AgCuAuTaTe4 (space group P-42m), H interstitial defect by the study of a defect (r2SCAN+rVV10, against HSE06's band edges) -> defect formation energy E_f (E_F at midgap, most favorable chemical potentials) 1.43 eV
YScCu2 (space group Fm-3m) by r2SCAN, from the Fermi surface -> average unscreened plasma frequency 4.93 eV
Ta3Co6Ga2Al (space group Immm) by DFT-r2SCAN -> G-modulus 111 GPa, E 285 GPa
MgInAlSiO6 (space group R3) by DFT-r2SCAN -> net magnetic moment μ 0.00 Bohr magnetons per atom